First-principles data

1. ordered Al0.5In0.5N (#115): revTPSS excess enthalpy over a mechanical mixture of F-43m AlN and F-43m InN 54.12 meV per atom